[ωB97M-V//ωB97X-D3(BJ)] the gas-phase oxygen transfer NbHCp2 + N2O → NbH(O)Cp2 + N2 (remark: this method missed its lab check on activation energies; a far lower saddle may exist): enthalpy of activation at 298 K (singlet pathway, from separated reactants) = -53.9 kJ/mol
[r2SCAN-D4//ωB97X-D3(BJ)] protolytic cleavage of a ligand from ReF6 by HN(CH3)2 yielding Re(N(CH3)2)F5 and HF in the gas phase (remark: the same calculation in ωB97M-V missed its lab check on activation energies; strong spin-orbit coupling is left out): 298 K activation enthalpy for the doublet channel measured from the separated-reactant asymptote = 20.7 kJ/mol
[PW6B95-D3(BJ)//ωB97X-D3(BJ)] the gas-phase protolysis RuCl2(CO)3 + HI → RuClI(CO)3 + HCl (remark: the same calculation in ωB97M-V missed its lab check on activation energies; the saddle lies below the separated products): enthalpy of activation at 298 K (singlet pathway, from separated reactants) = -69.2 kJ/mol
[r2SCAN-D4//ωB97X-D3(BJ)] gas-phase elimination of N,N'-dimethylacetamidine from Ir(Me-amd)(CO)2 + HCl, forming IrCl(CO)2, HMe-amd: N,N'-dimethylacetamidine, Me-amd: N,N'-dimethylacetamidinate (remark: the same calculation in ωB97M-V missed its lab check on activation energies; the saddle lies below the separated products): enthalpy of activation at 298 K (singlet pathway, from separated reactants) = -7.2 kJ/mol
[ωB97M-V//ωB97X-D3(BJ)] gas-phase protolysis Sc(Me-amd)Cp2 + CH3OH → Sc(CH3O)Cp2 + HMe-amd, HMe-amd: N,N'-dimethylacetamidine, Me-amd: N,N'-dimethylacetamidinate (remark: this method missed its lab check on activation energies; the saddle lies below the separated products): enthalpy of activation at 298 K (singlet pathway, from separated reactants) = -15.8 kJ/mol
[PW6B95-D3(BJ)//ωB97X-D3(BJ)] vapor-phase conversion of SiF4 and TiCl4 into SiClF3 and TiCl3F by exchange of ligands (remark: not checked against measurements): enthalpy of activation at 298 K (singlet pathway, from separated reactants) = 85.9 kJ/mol
[PBE0-D3(BJ)//ωB97X-D3(BJ)] gas-phase protolysis MoHCp2F + HF → MoCp2F2 + H2 (remark: the same calculation in ωB97M-V missed its lab check on activation energies): enthalpy of activation at 298 K (singlet pathway, from separated reactants) = 178.8 kJ/mol
[ωB97M-V//ωB97X-D3(BJ)] the gas-phase protolysis SiH2F2 + H2 → SiH3F + HF (remark: this method missed its lab check on activation energies): enthalpy of activation at 298 K (singlet pathway, from separated reactants) = 241.1 kJ/mol
[r2SCAN-D4//ωB97X-D3(BJ)] gas-phase abstraction by CH3 from Ir(N,N'-dimethylacetamidinate)(CO)2, giving Ir(CH3NC(CH3)NCH2)(CO)2 + CH4, Me-amd: N,N'-dimethylacetamidinate (remark: the same calculation in ωB97M-V missed its lab check on activation energies): 298 K activation enthalpy for the doublet channel measured from the separated-reactant asymptote = 13.3 kJ/mol
[ωB97M-V//ωB97X-D3(BJ)] the gas-phase protolysis Sn(CH3)2F2 + HF → Sn(CH3)F3 + CH4 (remark: this method missed its lab check on activation energies): enthalpy of activation at 298 K (singlet pathway, from separated reactants) = 93.0 kJ/mol
[PW6B95-D3(BJ)//ωB97X-D3(BJ)] the gas-phase abstraction ScCp2Cl + H → ScCp2 + HCl (remark: the same calculation in ωB97M-V missed its lab check on activation energies; the saddle lies below the separated products): 298 K activation enthalpy for the doublet channel measured from the separated-reactant asymptote = 27.3 kJ/mol
[ωB97M-V//ωB97X-D3(BJ)] gas-phase silylation Mo(CH2CHCH2)Cp(CO)2 + Si2Cl6 → Mo(SiCl3)Cp(CO)2 + SiCl3CH2CHCH2 (remark: not checked against measurements): enthalpy of activation at 298 K (singlet pathway, from separated reactants) = 158.3 kJ/mol
[PBE0-D3(BJ)//ωB97X-D3(BJ)] reaction Nb(N(CH3)2)5(g) + Si2H6(g) → Nb(N(CH3)2)4(SiH3)(g) + SiH3N(CH3)2(g) (remark: not checked against measurements): enthalpy of activation at 298 K (singlet pathway, from separated reactants) = 101.1 kJ/mol
[r2SCAN-D4//ωB97X-D3(BJ)] gas-phase protolysis SiCl(CH3)2(N(CH3)2) + HCl → SiCl2(CH3)(N(CH3)2) + CH4 (remark: the same calculation in ωB97M-V missed its lab check on activation energies): enthalpy of activation at 298 K (singlet pathway, from separated reactants) = 135.8 kJ/mol
[PBE0-D3(BJ)//ωB97X-D3(BJ)] homogeneous gas-phase protolytic reaction between MoF6 and CH3SH producing Mo(CH3S)F5 and HF (remark: the same calculation in ωB97M-V missed its lab check on activation energies): enthalpy of activation at 298 K (singlet pathway, from separated reactants) = 51.4 kJ/mol
[r2SCAN-D4//ωB97X-D3(BJ)] reaction TaBr5(g) + Si2Cl6(g) → Ta(SiCl3)Br4(g) + SiBrCl3(g) (remark: not checked against measurements): enthalpy of activation at 298 K (singlet pathway, from separated reactants) = 184.4 kJ/mol